DFT results

vdW-DF2 gives the (100) surface plane of Ir<sub>8</sub>Ni<sub>2</sub>V in C2/m, monoclinic (film thickness 19.5 Å) a work function of 4.50 eV.
r2SCAN meta-GGA gives the (101) surface plane of Au<sub>2</sub>CuSc<sub>3</sub> in P4/mmm, tetragonal (film thickness 12.6 Å) a work function of 3.43 eV.
DFT (PBEsol) predicts that a (10-10) film of Ba5Ca (about 13 Å thick ({11-20} on the underlying hexagonal axes)) (remark: doubtful: the cells may differ in a second way, such as a distortion that only some of them made, so their differences needn't come from the stated change) has a work function of 2.36 eV.
r2SCAN meta-GGA predicts that the (100) surface plane of Se<sub>4</sub>SnY<sub>5</sub> in I4/m, tetragonal (film thickness 13.7 Å) has a work function of 2.78 eV.
vdW-DF2 gives the (001) surface of ZrMoGe in Pnma (4.1 Å film) a work function of 3.97 eV.
DFT-LDA predicts that the (010) surface plane of N<sub>6</sub>YZr<sub>5</sub> in C2/m, monoclinic (film thickness 14.6 Å) has a work function of 3.23 eV.
r2SCAN meta-GGA predicts that a (11-20)-oriented film of Cu<sub>4</sub>P<sub>2</sub>Sc (roughly 8 angstroms thick, using the ordered phase's crystallographic axes) has a work function of 4.28 eV.
HISS gives the (110) surface plane of AuIr<sub>2</sub>Zn<sub>3</sub> in P4/mmm, tetragonal (film thickness 6.5 Å) a work function of 4.98 eV.
DFT-LDA predicts that a (100)-oriented film of IrPTe (roughly 10 angstroms thick, using the ordered phase's crystallographic axes) has a work function of 5.01 eV.
r2SCAN meta-GGA gives the (11-20) surface plane of FeH<sub>3</sub>Na in P6<sub>3</sub>/mmc, hexagonal (film thickness 5.0 Å) a work function of 2.82 eV.
r2SCAN+D4 predicts that the (10-11) surface plane of GaIn<sub>2</sub>Sr<sub>4</sub> in R-3m, rhombohedral (film thickness 14.3 Å) has a work function of 2.83 eV.
HSEsol predicts that the (100) surface plane of In<sub>3</sub>Ni in P4<sub>2</sub>/mnm, tetragonal (film thickness 10.1 Å) has a work function of 4.16 eV.
r2SCAN meta-GGA predicts that the (110) surface plane of Cd<sub>2</sub>Sr in Imma, orthorhombic (film thickness 4.3 Å) has a work function of 2.88 eV.
HSE12 gives the (001) surface plane of IrNi<sub>2</sub> in I4/mmm, tetragonal (film thickness 15.4 Å) a work function of 4.72 eV.
r2SCAN meta-GGA gives a (110)-oriented film of InLaMgSr (roughly 14 Å in thickness, outermost In sites occupied by Cd) a work function of 3.02 eV.
r2SCAN+SOC gives the (110) surface plane of GePt<sub>2</sub>Y in Pnma, orthorhombic (film thickness 7.6 Å) a work function of 4.22 eV.
DFT-LDA gives a (010)-oriented film of Co<sub>2</sub>Ge<sub>3</sub> (roughly 10 Å in thickness, outermost Ge sites occupied by Si) a work function of 4.66 eV.
DFT (PBEsol) gives the (101) surface plane of Pd<sub>4</sub>Si<sub>4</sub>Sr in I4/m, tetragonal (film thickness 8.0 Å) a work function of 4.55 eV.
DFT-LDA predicts that the (010) surface plane of PSc<sub>3</sub> in Pnma, orthorhombic (film thickness 12.4 Å) has a work function of 3.21 eV.
HSE06 hybrid DFT gives the (10-11) surface plane of Ir<sub>4</sub>Rh in R-3m, rhombohedral (film thickness 9.3 Å) a work function of 5.25 eV.
DFT (PBEsol) gives the (010) surface of In2Te in Cmcm (12.9 Å film) a work function of 4.42 eV.
DFT (PBEsol) predicts that the (0001) surface plane of Au<sub>3</sub>Mn in P6<sub>3</sub>/mmc, hexagonal (film thickness 11.7 Å) (remark: not the ground state) has a work function of 4.93 eV.
DFT (PBEsol) gives the (110) surface plane of Fe<sub>3</sub>LaTa<sub>2</sub> in P4/mmm, tetragonal (film thickness 6.4 Å) a work function of 3.63 eV.
DFT (PBEsol) gives the (10-10) surface plane of AuNiSn<sub>6</sub> in R-3, rhombohedral (film thickness 9.2 Å) a work function of 4.08 eV.
r2SCAN+SOC gives the (11-20) surface plane of CuLaRhZn in R3m, rhombohedral (film thickness 8.5 Å) a work function of 3.47 eV.
DFT (PBEsol) predicts that the (111) surface plane of L12 GeNi<sub>3</sub> in Pm-3m, cubic (film thickness 8.1 Å) has a work function of 4.97 eV.
r2SCAN meta-GGA gives a (10-10)-oriented film of AlCCrTa (~8 Å thick, indexed on the ordered crystal's axes, outermost Al replaced by Si) (remark: doubtful) a work function of 4.38 eV.
r2SCAN+SOC gives the (110) surface plane of AgHfPd<sub>2</sub> in P4/mmm, tetragonal (film thickness 7.2 Å) a work function of 4.41 eV.
r2SCAN+D3(BJ)-ATM+SOC predicts that the (001) surface plane of Ga<sub>2</sub>Mg<sub>5</sub>Rh<sub>4</sub> in P-1, triclinic (film thickness 14.9 Å) has a work function of 4.37 eV.
HSE06 hybrid DFT gives the (11-20) surface plane of GaHf<sub>4</sub>N<sub>2</sub>Sn in P-6m2, hexagonal (film thickness 4.8 Å) a work function of 3.45 eV.
BEEF-vdW predicts that the (110) surface plane of AuGeLa<sub>2</sub> in P4/mmm, tetragonal (film thickness 5.1 Å) has a work function of 3.23 eV.
vdW-DF3-opt1 gives the (001) surface plane of CaIn<sub>2</sub>Pd in Cmcm, orthorhombic (film thickness 7.7 Å) a work function of 4.00 eV.